DFT results

Formula	Space group	Functional	Polycrystalline longitudinal sound velocity [km s⁻¹]	Transverse acoustic velocity v<sub>T</sub> in polycrystalline form [km s⁻¹]	Elastic Debye temperature θ<sub>D</sub> [K]	expt.
ZrRuRhGa	F-43m	PET-OMat-S (machine-learned potential)	5.600	3.036	403.0	-
Ca<sub>6</sub>Cu<sub>2</sub>PdAu<sub>3</sub>	Cmmm	DFT (PBEsol)	3.550	1.883	223.7	-
GaBP<sub>2</sub>	Cmmm	PET-MAD-S 1.6 (machine-learned potential)	7.368	4.286	555.8	-
RhCo	P4/mmm	DFT (PBEsol)	6.090	3.505	506.1	-
TiNb<sub>2</sub>V	F-43m	SevenNet-0 (machine-learned potential)	4.859	1.439	190.7	-
V6CrOs4Ru	Imm2	DFT (PBEsol)	6.056	3.190	450.9	-
BaO	F-43m	r2SCAN meta-GGA	3.630	1.335	152.4	BaO (NaCl type, Fm-3m): Debye temperature 291 K (from elastic constants); BaO (rock salt, Fm-3m): longitudinal speed of sound 4.523 km/s (298 K, adiabatic, Hill average of single-crystal constants, ultrasonic pulse), transverse speed of sound 2.476 km/s (296 K, adiabatic, Hill average of single-crystal constants, ultrasonic pulse)
Hf<sub>4</sub>Ti<sub>2</sub>Si<sub>3</sub>Ge	Amm2	DFT (PBEsol)	5.524	3.298	422.9	-
ZrAuGa	F-43m	DFT (PBEsol)	4.510	2.308	283.2	-
Rh<sub>6</sub>CoPt<sub>2</sub>	C2/m	DFT (PBEsol)	5.750	3.204	445.4	-
In<sub>5</sub>Ga<sub>3</sub>P<sub>4</sub>As<sub>4</sub>	Cm	MACE-MPA-0+D3(BJ) (machine-learned potential)	4.591	2.399	273.1	-
half-Heusler ZrNiGe	-	PBE0	6.106	3.526	456.8	-